compound	case	functional	Seebeck coefficient with 10²⁰ electrons per cm³ at 900 K from the bands alone [μV/K]	Seebeck coefficient with 10²⁰ holes per cm³ at 900 K from the bands alone [μV/K]
half-Heusler TaRhSn	temperature: 900, doping: 20	a constant relaxation time in r2SCAN with spin-orbit coupling	-233	474